DFT results

When SiFI(ads) → SiF(ads) + I(ads) on Si-terminated tetragonal WSi2(112) is calculated with optB88-vdW//rev-vdW-DF2 (remark: the same calculation in rev-vdW-DF2 missed its lab check; the saddle is mainly another motion than the bond's breaking), the forward activation barrier from the adsorbed reactant is 0.08 eV. When the reaction RhCl(CO)2* → RhCl(CO)* + CO* on Rh(111) precovered with 6.0 H per nm² (1.01 nm² cell) is calculated with optB88-vdW//rev-vdW-DF2 (remark: the same calculation in rev-vdW-DF2 missed its lab check on clean surfaces' barriers; the saddle has no imaginary mode on a rigid slab; the saddle is mainly another motion than the bond's breaking), the forward activation barrier from the adsorbed reactant is 0.16 eV, the E_TS relative to the gas-phase reactant is -3.19 eV and the change in apparent activation energy relative to the clean surface, both measured from the gas phase is 0.07 eV. We ran r2SCAN+rVV10//rev-vdW-DF2 on the elementary step SiH2OC(CH3)(CHC(CH3)(O))(ads) → acac(ads) + SiH2(ads) on the Ru(0001) surface (acac: acetylacetonate) (remark: the same calculation in rev-vdW-DF2 missed its lab check) and found that its forward activation barrier from the adsorbed reactant is 0.56 eV. When dissociation of adsorbed NiCl into adsorbed Ni and adsorbed Cl on Al/Ni-terminated NiAl(110) is calculated with RPBE//rev-vdW-DF2 (remark: the top lies below the separated reactants or products), the forward activation barrier from the adsorbed reactant is 0.50 eV. When the elementary step Al(CH3CH(CH2)CH3)3F* → Al(CH3CH(CH2)CH3)3* + F* over the Al–Rh-terminated (110) surface of RhAl is calculated with optB88-vdW//rev-vdW-DF2 (remark: the same calculation in rev-vdW-DF2 missed its lab check), the forward activation barrier from the adsorbed reactant is 1.19 eV. When the dissociation of adsorbed MoO2F into adsorbed MoO2 and F on C-precovered Mo(110) (7.1 C atoms per nm²) (A = 1.12 nm²) is calculated with r2SCAN+rVV10//rev-vdW-DF2 (remark: the same calculation in rev-vdW-DF2 missed its lab check on clean surfaces' barriers; the surface itself rearranges; the layer has a lower arrangement that the search missed; the barrier may be too high, as the path starts above the reactants' lowest state; the search may have missed a lower arrangement of the layer; may include a further rebuilding of the surface; DFT didn't follow the whole path), the forward activation barrier from the adsorbed reactant is 0.56 eV. When loss of one N atom from adsorbed CH3N to the surface, forming CH3* and N*, on Si-terminated TiSi2 (C54) (111) is calculated with r2SCAN+rVV10//rev-vdW-DF2 (remark: the same calculation in rev-vdW-DF2 missed its lab check), the forward activation barrier from the adsorbed reactant is 1.64 eV. We ran rev-vdW-DF2 on the elementary step Al(N(CH3)2)F* → N(CH3)2* + AlF* on RuAl(100) (Al termination) (remark: this method missed its lab check) and found that its forward activation barrier from the adsorbed reactant is 1.10 eV. We ran RPBE//rev-vdW-DF2 on the surface reaction Co(PF2)(PF3)_ads → Co(PF3)_ads + PF2_ads at the Al/Co-terminated (110) surface of CoAl (remark: an earlier saddle may be higher) and found that its forward activation barrier from the adsorbed reactant is 0.50 eV. When the reaction Mo((CH3)3CN)2(N(CH3)2)* → Mo((CH3)3CN)(N(CH3)2)* + (CH3)3CN* on Si-terminated hexagonal MoSi2(10-11) is calculated with rev-vdW-DF2 (remark: this method missed its lab check), the forward activation barrier from the adsorbed reactant is 0.70 eV. When the reaction Pt(MeCp)(CH3)3* → Pt(MeCp)(CH3)2* + CH3* on Si-terminated PtSi(011) (axes b < a < c) precovered with 3.8 N(CH3)2 per nm² (A = 1.58 nm²) is calculated with r2SCAN+rVV10//rev-vdW-DF2 (remark: the same calculation in rev-vdW-DF2 missed its lab check on clean surfaces' barriers), the forward activation barrier from the adsorbed reactant is 0.49 eV and the E_TS relative to the gas-phase reactant is -0.11 eV. When Ir–F bond cleavage in adsorbed IrF on Ir(111), leaving Ir* and F* is calculated with rev-vdW-DF2 (remark: this method missed its lab check; the top lies below the separated reactants or products), the forward activation barrier from the adsorbed reactant is 1.37 eV. When cyclo[CH2CH2CH2CH2CH]* → cyclo[CH2CH2CH2CHCH]* + H* on Ni/Si-terminated NiSi(111) is calculated with optB88-vdW//rev-vdW-DF2 (remark: the same calculation in rev-vdW-DF2 missed its lab check), the forward activation barrier from the adsorbed reactant is 1.32 eV. When the reaction CH3CN* → CH2CN* + H* on Co(0001) is calculated with r2SCAN+rVV10//rev-vdW-DF2 (remark: the same calculation in rev-vdW-DF2 missed its lab check), the forward activation barrier from the adsorbed reactant is 1.07 eV and the E_TS relative to the gas-phase reactant is -0.89 eV. We ran RPBE//rev-vdW-DF2 on the reaction SiCl2N(CH3)2* → N(CH3)2* + SiCl2* on Si-terminated NiSi2(111) and found that its forward activation barrier from the adsorbed reactant is 0.80 eV. When the reaction Al(CH3CH(CH2)CH3)(CH3)* → Al(CH3CH(CH2)CH3)* + CH3* on Al-terminated γ-TiAl(110) is calculated with r2SCAN+rVV10//rev-vdW-DF2 (remark: the same calculation in rev-vdW-DF2 missed its lab check; the slab's lower magnetic state isn't used), the forward activation barrier from the adsorbed reactant is 0.06 eV. When the reaction (EtCp)* → cyclo[C(CHCH3)CHCHCHCH]* + H* on Al/Ir-terminated IrAl(110) is calculated with r2SCAN+rVV10//rev-vdW-DF2 (remark: the same calculation in rev-vdW-DF2 missed its lab check), the forward activation barrier from the adsorbed reactant is 0.16 eV. We ran RPBE//rev-vdW-DF2 on dissociation of adsorbed CH3CH2CH into CH3CH2C* and H* on Al-terminated Al3Ti(110) and found that its forward activation barrier from the adsorbed reactant is 0.61 eV. We ran rev-vdW-DF2 on MoF6(ad) → MoF5(ad) + F(ad) on β-Mo2N(001) (Mo/N-terminated) (remark: this method missed its lab check; the barrier may be too low, as DFT didn't follow the whole path) and found that its forward activation barrier from the adsorbed reactant is 0.13 eV and its E_TS relative to the gas-phase reactant is -3.71 eV. We ran RPBE//rev-vdW-DF2 on the reaction CH3C(C)CH* → CH3C(C)C* + H* on Ni(111) and found that its forward activation barrier from the adsorbed reactant is 0.84 eV. When the reaction AlH(N(CH3)2)2* → Al(N(CH3)2)2* + H* on Al/Sc-terminated Al3Sc(111) is calculated with optB88-vdW//rev-vdW-DF2 (remark: the same calculation in rev-vdW-DF2 missed its lab check), the forward activation barrier from the adsorbed reactant is 0.42 eV and the E_TS relative to the gas-phase reactant is -1.75 eV. We ran RPBE//rev-vdW-DF2 on the reaction CH3CH2CH2* → CH3CHCH2* + H* on Al-terminated Al3Ta(110) and found that its forward activation barrier from the adsorbed reactant is 1.12 eV. When the decomposition CH4* → CH3* + H* over MnP-structured RhSi (011), Si termination, axes b < a < c is calculated with optB88-vdW//rev-vdW-DF2 (remark: the same calculation in rev-vdW-DF2 missed its lab check), the forward activation barrier from the adsorbed reactant is 1.26 eV and the E_TS relative to the gas-phase reactant is 1.07 eV. When H abstraction from adsorbed cyclo[C(CH2CH3)(SiH2)CHCHCHCH] giving adsorbed cyclo[C(CH2CH3)(SiH)CHCHCHCH] and adsorbed H on Ni-terminated δ-Ni2Si(100) (b < a < c setting) is calculated with r2SCAN+rVV10//rev-vdW-DF2 (remark: the same calculation in rev-vdW-DF2 missed its lab check), the forward activation barrier from the adsorbed reactant is 0.18 eV. When the reaction Ti(N(CH3)2)2(NH2)(Cp)* → Ti(N(CH3)2)2Cp(NH)* + H* on N/Ti-terminated TiN(100) is calculated with optB88-vdW//rev-vdW-DF2 (remark: the same calculation in rev-vdW-DF2 missed its lab check), the forward activation barrier from the adsorbed reactant is 1.20 eV. When the reaction CH3NHC* → CH3NC* + H* on Cu(111) is calculated with r2SCAN+rVV10//rev-vdW-DF2 (remark: the same calculation in rev-vdW-DF2 missed its lab check), the forward activation barrier from the adsorbed reactant is 1.43 eV. We ran r2SCAN+rVV10//rev-vdW-DF2 on the reaction NH2* → NH* + H* on Si-terminated ZrSi2(021) (axes c < a < b) (remark: the same calculation in rev-vdW-DF2 missed its lab check) and found that its forward activation barrier from the adsorbed reactant is 1.42 eV.